DFT results

r2SCAN+rVV10 predicts that SbNbN2Cl2 in R3m (+6.75% shear strain between [1-100] and [0001]) has an E(ε) − E(0) of 3.665 meV/atom and a stress in shear of 1.048 GPa.